Calculated properties

LiAgIn2Te4 (space group Pc, no. 7) was studied in DFT (r2SCAN), where its lattice thermal conductivity along the most conductive direction at 300 K (BTE, r2SCAN) equals 1.92 W/mK.
beryllium silicate (space group Pnma, no. 62) was studied in DFT (r2SCAN), where its lattice thermal conductivity along the most conductive direction at 300 K (BTE, r2SCAN) equals 82.82 W/mK.
CdAl2GeP4 (space group I-42m, no. 121) (temperature: 300) was studied in DFT (r2SCAN), where its lattice thermal conductivity along the most conductive direction at 300 K (BTE, r2SCAN) equals 21.64 W/mK, its isotopically pure average lattice thermal conductivity at 300 K (r2SCAN, BTE) equals 21.51 W/mK, its fractional four-phonon contribution to the inverse lifetime of heat-carrying phonons at 300 K from Boltzmann transport theory at the r2SCAN level equals 7.1 %, its phonon mean free path at which the normalized cumulative κ_L reaches 0.5 (BTE with r2SCAN, T = 300 K) equals 335.4 nm, its lattice thermal conductivity along the a axis at 300 K from the Boltzmann transport equation with r2SCAN equals 21.64 W/mK and its lattice thermal conductivity along the b axis at 300 K (BTE, r2SCAN) equals 21.64 W/mK.
Within DFT (r2SCAN), PdPo7O16 (space group C2, no. 5) (temperature: 300) is found to have a lattice thermal conductivity along the most conductive direction at 300 K (BTE, r2SCAN) of 1.66 W/mK, an isotopically pure average lattice thermal conductivity at 300 K (r2SCAN, BTE) of 1.49 W/mK, a fractional four-phonon contribution to the inverse lifetime of heat-carrying phonons at 300 K from Boltzmann transport theory at the r2SCAN level of 8.0 %, a phonon mean free path at which the normalized cumulative κ_L reaches 0.5 (BTE with r2SCAN, T = 300 K) of 26.2 nm, a lattice thermal conductivity along the a axis at 300 K from the Boltzmann transport equation with r2SCAN of 1.53 W/mK and a lattice thermal conductivity along the b axis at 300 K (BTE, r2SCAN) of 1.41 W/mK.
Mg4HgCd2ZnSb16 (space group P1, no. 1) was studied in r2SCAN+rVV10, where its lattice thermal conductivity along the most conductive direction at 300 K (BTE, r2SCAN) equals 0.56 W/mK.
Nd3O4F (space group R-3m) (temperature: 300) was studied in DFT (r2SCAN), where its lattice thermal conductivity along the most conductive direction at 300 K (BTE, r2SCAN) equals 3.83 W/mK, its isotopically pure average lattice thermal conductivity at 300 K (r2SCAN, BTE) equals 3.46 W/mK, its fractional four-phonon contribution to the inverse lifetime of heat-carrying phonons at 300 K from Boltzmann transport theory at the r2SCAN level equals 15.4 %, its phonon mean free path at which the normalized cumulative κ_L reaches 0.5 (BTE with r2SCAN, T = 300 K) equals 9.5 nm, its lattice thermal conductivity along the a axis at 300 K from the Boltzmann transport equation with r2SCAN equals 3.83 W/mK and its lattice thermal conductivity along the b axis at 300 K (BTE, r2SCAN) equals 3.83 W/mK.
Within r2SCAN+rVV10, CdZnAs4 (space group F222, no. 22) (temperature: 300) is found to have a lattice thermal conductivity along the most conductive direction at 300 K (BTE, r2SCAN) of 4.90 W/mK, an isotopically pure average lattice thermal conductivity at 300 K (r2SCAN, BTE) of 3.96 W/mK, a fractional four-phonon contribution to the inverse lifetime of heat-carrying phonons at 300 K from Boltzmann transport theory at the r2SCAN level of 7.7 %, a phonon mean free path at which the normalized cumulative κ_L reaches 0.5 (BTE with r2SCAN, T = 300 K) of 70.4 nm, a lattice thermal conductivity along the a axis at 300 K from the Boltzmann transport equation with r2SCAN of 3.57 W/mK and a lattice thermal conductivity along the b axis at 300 K (BTE, r2SCAN) of 3.31 W/mK.
Within DFT (r2SCAN), HZO (space group P-1, no. 2) is found to have a lattice thermal conductivity along the most conductive direction at 300 K (BTE, r2SCAN) of 11.09 W/mK.
TiGe7O16 (space group Cmmm, no. 65) was studied in DFT (r2SCAN), where its lattice thermal conductivity along the most conductive direction at 300 K (BTE, r2SCAN) equals 43.92 W/mK.
In the lab, Sb2Te3 (R-3m) shows a thermal conductivity of 4 W/(m K) (in the basal plane, bulk, approximate). Within r2SCAN+rVV10, antimony telluride (space group C2/m, no. 12) (temperature: 300) is found to have a lattice thermal conductivity along the most conductive direction at 300 K (BTE, r2SCAN) of 1.90 W/mK, an isotopically pure average lattice thermal conductivity at 300 K (r2SCAN, BTE) of 1.21 W/mK, a fractional four-phonon contribution to the inverse lifetime of heat-carrying phonons at 300 K from Boltzmann transport theory at the r2SCAN level of 8.3 %, a phonon mean free path at which the normalized cumulative κ_L reaches 0.5 (BTE with r2SCAN, T = 300 K) of 18.7 nm, a lattice thermal conductivity along the a axis at 300 K from the Boltzmann transport equation with r2SCAN of 0.66 W/mK and a lattice thermal conductivity along the b axis at 300 K (BTE, r2SCAN) of 1.90 W/mK.
RuSi2 (space group Cmce, no. 64) was studied in DFT (r2SCAN), where its lattice thermal conductivity along the most conductive direction at 300 K (BTE, r2SCAN) equals 21.38 W/mK and its κ_L(isotopically pure)/κ_L(natural) − 1 (r2SCAN, 300 K) equals 5.5 %.
TiGe3O8 (space group Cmmm, no. 65) (temperature: 300) was studied in DFT (r2SCAN), where its lattice thermal conductivity along the most conductive direction at 300 K (BTE, r2SCAN) equals 29.27 W/mK, its isotopically pure average lattice thermal conductivity at 300 K (r2SCAN, BTE) equals 24.28 W/mK, its fractional four-phonon contribution to the inverse lifetime of heat-carrying phonons at 300 K from Boltzmann transport theory at the r2SCAN level equals 3.9 %, its phonon mean free path at which the normalized cumulative κ_L reaches 0.5 (BTE with r2SCAN, T = 300 K) equals 45.1 nm, its lattice thermal conductivity along the a axis at 300 K from the Boltzmann transport equation with r2SCAN equals 20.92 W/mK and its lattice thermal conductivity along the b axis at 300 K (BTE, r2SCAN) equals 20.70 W/mK.